Simulation summary

## quartz (silica) [P3221], Na_{i}–Mg_{Si} center, charge 0, spin 1/2, about C1 symmetry, nucleus: Mg with 4 O at 1.82 to 1.97 Å, part of the defect, 1.97 Å from the atom with the most spin
HSE results
remark: the isotropic part lacks core polarization
principal ²⁵Mg hyperfine value (smallest in size): 3.50 MHz
principal ²⁵Mg hyperfine value (middle in size): 3.76 MHz
principal ²⁵Mg hyperfine value (largest in size): 4.07 MHz

## MgO [Fm-3m], Ag on Mg's site, charge +2, spin 1/2, about D4h symmetry, nucleus: Mg with 6 O at 2.04 to 2.11 Å, 4.28 Å from the atom with the most spin, mean of 2 alike
HSE results
remark: the isotropic part lacks core polarization
principal ²⁵Mg hyperfine value (smallest in size): -0.44 MHz
principal ²⁵Mg hyperfine value (middle in size): -0.44 MHz
principal ²⁵Mg hyperfine value (largest in size): -2.15 MHz